Computed values

Crystal & Space group & System & Method & Remark & Result \\
\hline
Ni$_{2}$CuSn & P4/mmm, #123 & point defect Cu$_{\mathrm{Sn}}$[0], 32-atom supercell & WC & - & N(E) within ~0.4 eV of E$_{F}$ 0.503 states/eV per atom \\
V4AlS8 & F-43m & O substituting for S (3-fold site), 12.5% O & r2SCAN & doubtful: the average over energy may be far from the value at the Fermi level itself, and can even change the other way & N(E) within ~0.4 eV of E$_{F}$ 0.257 states/eV per atom; DOS spin polarization near E$_{F}$ 3.92 % \\
epsilon-Fe$_{5}$Al$_{8}$ & - & - & PBEsol & - & N(E) within ~0.4 eV of E$_{F}$ 0.542 states/eV per atom; DOS spin polarization near E$_{F}$ -49.41 %; largest local spin magnetic moment μ$_{spin}$ 1.794 μ_B \\
Ca$_{2}$PtAu & Amm2, #38 & point defect v$_{\mathrm{Ca}}$[0] (next to 3 Au and 4 Pt), 24-atom supercell & GAM & - & N(E) within ~0.4 eV of E$_{F}$ 0.352 states/eV per atom \\
ZrW$_{2}$MoSe$_{7}$S & Pm, #6 & - & HSE06+D3(BJ) & - & N(E) within ~0.4 eV of E$_{F}$ 0.157 states/eV per atom \\
Mg$_{4}$RhNi & I422, #97 & - & LDA & - & N(E) within ~0.4 eV of E$_{F}$ 0.457 states/eV per atom \\
Pd$_{4}$Pt$_{4}$SiGe$_{3}$ & I4mm, #107 & - & PBEsol & - & N(E) within ~0.4 eV of E$_{F}$ 0.194 states/eV per atom; Voigt–Reuss–Hill shear modulus 27.79 GPa; isotropic Young's modulus in the Voigt–Reuss–Hill (VRH) scheme 79.46 GPa; highest zone-center phonon frequency of the computed cell 406.1 1/cm; alloy formation enthalpy from the P4/nmm parent compounds PdPtGe and PdPtSi 1.243 meV per atom; ν$_{VRH}$ 0.430 \\
U$_{4}$Re$_{7}$Si$_{6}$ & Im-3m, #229 & point defect Ga$_{\mathrm{Si}}$, on 1 of 12 sublattice sites & r2SCAN & - & N(E) within ~0.4 eV of E$_{F}$ 0.804 states/eV per atom \\